Calculated properties

When Ge1 I8 In2 (#12) is calculated with r²SCAN+rVV10 (remark: the crystal is unstable), the ΔE_rxn for decomposition yielding solid iodine is 0.30 eV per I atom.

When I2 Pd1 Se1 (#2) is calculated with optB86b-vdW (remark: the crystal is unstable), the ΔE_rxn for decomposition yielding solid iodine is -0.159 eV per I atom.

When SrInI3 (Cmcm) is calculated with r²SCAN+rVV10 (remark: the crystal is unstable), the ΔE_rxn for decomposition yielding solid iodine is 0.92 eV per I atom.